First-principles data

Calculations on half-Heusler TbNiSb (F-43m, #216) with DFT-HSE06 yield an intrinsic carrier concentration n_i at T = 300 K of 4e+15 per cm³, an intrinsic carrier concentration n_i at T = 600 K of 1e+18 per cm³ and an intrinsic carrier concentration n_i at T = 900 K of 8.3e+18 per cm³.
With HSE06 + SOC, we obtain for PtSi3P2 (P1) an intrinsic carrier concentration n_i at T = 600 K of 1.7e+15 per cm³ and an intrinsic carrier concentration n_i at T = 900 K of 1e+17 per cm³.
With HSE06 + SOC, we obtain for CdAlSbS (R3m, #160) an intrinsic carrier concentration n_i at T = 600 K of 3.6e+15 per cm³ and an intrinsic carrier concentration n_i at T = 900 K of 1.1e+17 per cm³.
With r2SCAN + SOC, we obtain for CeTi2O6 (C2/c, #15) an intrinsic carrier concentration n_i at T = 900 K of 1e+17 per cm³.
With r2SCAN + SOC, we obtain for ZnPd2PtO6 (Cmmm, #65) (remark: The undoped crystal's own electrons and holes change the coefficient by 10 μV/K or more up to 10²⁰ per cm³ at 300 K, up to 10²¹ at 600 K and up to 10²¹ at 900 K, and the second set's often at heavier doping and lower temperature too. Those values hang on the overlap, and on giving electrons and holes the same relaxation time. r2SCAN can close a real gap. HSE06 gives these bands a gap of 0.11 eV) an intrinsic carrier concentration n_i at T = 300 K of 7e+19 per cm³, an intrinsic carrier concentration n_i at T = 600 K of 2.6e+20 per cm³ and an intrinsic carrier concentration n_i at T = 900 K of 5.1e+20 per cm³.
Calculations on Ti2CS (P63/mmc, #194) with r2SCAN + SOC (remark: The undoped crystal's own electrons and holes change the coefficient by 10 μV/K or more up to 10²¹ per cm³ at 300 K, up to 10²¹ at 600 K and up to 10²¹ at 900 K, and the second set's often at heavier doping and lower temperature too. Those values, of which some even have their sign reversed, hang on the overlap, and on giving electrons and holes the same relaxation time. r2SCAN can close a real gap) yield an intrinsic carrier concentration n_i at T = 300 K of 9.2e+20 per cm³, an intrinsic carrier concentration n_i at T = 600 K of 1.2e+21 per cm³ and an intrinsic carrier concentration n_i at T = 900 K of 1.5e+21 per cm³.
Calculations on Ga7Te10 (R32, #155) with DFT-HSE06 yield an intrinsic carrier concentration n_i at T = 900 K of 2.9e+16 per cm³.
Calculations on CaSn4Te5 (Immm, #71) with r2SCAN + SOC (remark: The undoped crystal's own electrons and holes change the coefficient by 10 μV/K or more up to 10¹⁸ per cm³ at 600 K and up to 10¹⁹ at 900 K, and the second set's often at heavier doping and lower temperature too. Those values hang on the gap, and on giving electrons and holes the same relaxation time. r2SCAN usually makes a gap too narrow. HSE06 gives these bands a gap of 0.40 eV) yield an intrinsic carrier concentration n_i at T = 300 K of 9.1e+15 per cm³, an intrinsic carrier concentration n_i at T = 600 K of 6e+17 per cm³ and an intrinsic carrier concentration n_i at T = 900 K of 4.7e+18 per cm³.